Computed values

When LiPuClF4 [C2/m] is calculated with r2SCAN, the magnetic moment is 0.0 μB/atom. We ran r2SCAN+U on InV2O5 [Cmcm] and found that its magnetic moment is 0.4 μB/atom.